{"compound": "amorphous InGaZnO4 (cooled at 3 K/ps)", "system": "In atom (with a share of the trapped electrons; neighbours O at 2.10, 2.10, 2.14, 2.29 and 2.32 Å; nearest metal Ga at 2.99 Å; 2.0 Å from the defect) at an O vacancy (charge 0; the missing O was bonded to 3 In and 1 Zn; nearest metals In at 1.4 Å, In at 2.0 Å, In at 2.7 Å, Zn at 2.7 Å and Ga at 3.1 Å)", "method": "r2SCAN ΔSCF", "remark": "not checked against measurements; a learned potential made the glass; it may ionize in a larger cell", "core-level In 3d binding-energy shift (relative to its element's mean in the defect-free film) [eV]": -0.76}